DFT results

According to r2SCAN ΔSCF on HSE06 geometries, an O atom (bonded to 2 Si at 1.62 to 1.63 Å with an angle of 143°; 4.3 Å from the defect's centre; 0.6 Å into the amorphous SiO2 from the interface) at a Si vacancy with added 2 H (charge 0; 3.4 Å into the Si from the interface) in a stack of SiO$_{2}$ on (001) silicon (model 3) (remark: atoms' shifts narrowly missed their lab check; one small model of the interface) has an O 1s chemical shift from the average binding energy in the bulk-like region of the amorphous SiO$_{2}$ in the absence of the defect of -0.87 eV. At the PBEsol ΔSCF on r2SCAN+rVV10 geometries level, an O atom (in C2H5OSb; bonded to C and Sb) of the adsorbed product of the step O-Sb(OEt)2* + H → O-Sb(OEt)* + EtOH (earlier: Sb(OEt)3 binds at O-H and loses OEt as EtOH) on α-cristobalite SiO$_{2}$(101) slab with single (Q3) silanols at a coverage of 4.9 nm⁻² (areal coverage of 0.61 per square nanometer) (remark: not checked against measurements; the product may have lower forms; less sure, as electrons probably drifted into a level that the hole pulls down) shows a core-level O 1s binding-energy shift (relative to O bonded to C and Sb in gaseous Sb(OEt)3) of -0.19 eV. According to PBEsol ΔSCF on HSE06 geometries, an O atom (bonded to 1 Si at 1.63 Å and 2 In at 2.10 to 2.47 Å; 2.9 Å from the defect's centre; 1.5 Å into the amorphous InGaZnO4 from the interface) at an O vacancy with added N (charge 0; spin moment 1 μB; 1.3 Å into the amorphous InGaZnO4 from the interface) in a stack of a-SiO$_{2}$/a-InGaZnO$_{4}$ stack (remark: atoms' shifts narrowly missed their lab check; one small model of the interface; the mean of any spin-split line) has an O 1s core-level shift (CLS) referenced to the same atom in the defect-free cell of -0.28 eV. According to HSE06 ΔSCF on r2SCAN geometries, a hydroxyl's O at interstitial H (charge -1; with two electrons trapped on metals) in amorphous In-Ga-Zn oxide (In:Ga:Zn = 1:3:6) (remark: a learned potential made the glass; without the cell's charged background, about 0.2 eV higher per unit of positive charge; some sites may ionize in a larger cell; some sites include a lasting rearrangement of the glass; most sites are probably less stable than at charge +1) has a mean O 1s core-level binding-energy shift over the 4 sites bonded to 2 Zn (relative to the O mean in the defect-free film) of 0.40 eV and a mean O 1s core-level binding-energy shift over the 4 sites bonded to 3 Zn (relative to the O mean in the defect-free film) of 0.86 eV. According to r2SCAN ΔSCF, an O atom (neighbours Ga at 1.85 Å (which has 4 O), Zn at 2.06 Å (4 O), Zn at 2.13 Å (4 O), In at 2.17 Å (6 O); 2.68 Å from the defect) at an O vacancy with one H 2.2 Å away (charge -1; as H on metal; the missing O was bonded to 1 Ga and 2 Zn; the metals nearest to the vacant site are In at 1.6 Å, In at 1.8 Å, Ga at 2.5 Å, Zn at 2.6 Å and Zn at 3.2 Å) in a-In–Ga–Zn–O with cation ratio In:Ga:Zn = 2:1:3 (remark: not checked against measurements; a learned potential made the glass; the structure isn't a minimum in HSE06; metals trap two of the electrons, and in HSE06 such forms are almost never as stable as charge +1; includes a lasting rearrangement of the glass; without the cell's charged background, about 0.2 eV higher per unit of positive charge) has an O 1s chemical shift in binding energy, referenced to the average of all O sites in the defect-free film of 0.36 eV. According to r2SCAN ΔSCF, the $\mathrm{Si_{Ge}}$–$\mathrm{As_{Ge}}$ pair in rutile germanium dioxide (charge +1, atom: O with 1 As at 1.84 Å, 1 Ge at 1.92 Å and 1 Si at 1.93 Å, 1.8 Å from the defect) (remark: such values missed their lab check) has a ΔE$_{B}$(O 1s) relative to the perfect crystal of 0.67 eV, an O 1s initial-state CLS vs. defect-free bulk of 0.75 eV and a ΔE$_{B}$(O 1s) due to final-state effects (vs. the pristine host) of -0.08 eV. At the r2SCAN ΔSCF level, the O atom (of those within 4 Å) whose 1s level changes most at an O vacancy (charge +2) in amorphous In-Ga-Zn oxide (In:Ga:Zn = 4:1:1) (remark: not checked against measurements; a learned potential made the glass; without the cell's charged background, about 0.2 eV higher per unit of positive charge; some sites include a lasting rearrangement of the glass) shows an average O 1s binding energy shift of 31 sites with respect to the O average in the defect-free film of 0.35 eV, an O 1s core-level binding energy shift relative to the O average in the defect-free film (minimum over 31 sites) of -0.74 eV, an O 1s chemical shift with respect to the average O 1s binding energy in the defect-free film, highest of 31 sites of 1.06 eV, a relative O 1s binding energy (O mean in the defect-free film set to zero), mean across the 5 sites with 2 In + 1 Ga coordination of 0.49 eV, a mean O 1s core-level binding-energy shift over the 4 sites bonded to 2 In, 1 Ga and 1 Zn (relative to the O mean in the defect-free film) of 0.70 eV and a mean O 1s core-level binding-energy shift over the 5 sites bonded to 3 In (relative to the O mean in the defect-free film) of 0.07 eV. According to LAK ΔSCF on r2SCAN geometries, an O atom (neighbours Ga at 1.82 Å (which has 4 O), In at 2.12 Å (6 O), In at 2.15 Å (6 O)) in amorphous ternary oxide containing indium and gallium in a mole ratio of 1 to 2 (pristine, quenched model 6) (remark: not checked against measurements; a learned potential made the glass) has an O 1s chemical shift in binding energy, referenced to the average of all O sites in the defect-free film of -0.75 eV. According to r2SCAN ΔSCF on HSE06 geometries, an O atom (bonded to 1 H at 0.97 Å and 3 Hf at 2.21 to 2.83 Å; bonded to the added H; 1.8 Å into the amorphous HfO2 from the interface) at an O vacancy with added H (charge +3; 0.9 Å into the amorphous HfO2 from the interface) in a stack of a-HfO$_{2}$/a-SiO$_{2}$ stack (remark: atoms' shifts narrowly missed their lab check; one small model of the interface; includes a wider rearrangement of the stack; atoms move off their sites; the passivant doesn't stay bonded at the defect) has an O 1s core-level shift (CLS) referenced to the same atom in the defect-free cell of 2.32 eV. At the HSE06 ΔSCF on r2SCAN geometries level, an O atom (neighbours Ga at 1.90 Å (which has 4 O), Ga at 1.93 Å (4 O), Ga at 1.97 Å (4 O); 1.5 Å from the defect) at an O vacancy (charge +2; the missing O was bonded to 3 Ga; nearest metals Ga at 1.4 Å, Ga at 2.2 Å, Ga at 2.4 Å, Ga at 3.4 Å and Ga at 3.5 Å) in amorphous In-Ga oxide (In:Ga = 1:5) (remark: not checked against measurements; a learned potential made the glass; the structure isn't a minimum in HSE06; includes a lasting rearrangement of the glass; without the cell's charged background, about 0.2 eV higher per unit of positive charge) shows an O 1s chemical shift in binding energy, referenced to the average of all O sites in the defect-free film of 0.82 eV. At the HSE06 ΔSCF level, an O atom (bonded to 2 Si at 1.62 Å with an angle of 138°; 2.2 Å from the defect's centre; 1.8 Å into the amorphous SiO2 from the interface) at a Si dangling bond (backed by two O and one Si) with added Cl (charge 0; 1.8 Å into the amorphous SiO2 from the interface) in a stack of SiO2 on Si0.75Ge0.25(110) strained to Si (remark: atoms' shifts narrowly missed their lab check; one small model of the interface) shows an O 1s core-level shift (CLS) referenced to the same atom in the defect-free cell of 0.20 eV. According to LAK ΔSCF on r2SCAN geometries, an O atom (neighbours Zn at 1.95 Å (which has 4 O), Zn at 1.97 Å (4 O), In at 2.09 Å (6 O), In at 2.47 Å (5 O); 2.95 Å from the defect) at an O vacancy holding one H (charge +1; as H on metal; the missing O was bonded to 1 In and 2 Zn; nearest metals Zn at 1.7 Å, Zn at 1.9 Å, In at 2.2 Å, Zn at 3.3 Å and Zn at 3.5 Å) in amorphous ternary oxide containing indium and zinc in a mole ratio of 1 to 1 (remark: not checked against measurements; a learned potential made the glass; without the cell's charged background, about 0.2 eV higher per unit of positive charge) has an O 1s chemical shift in binding energy, referenced to the average of all O sites in the defect-free film of 0.08 eV.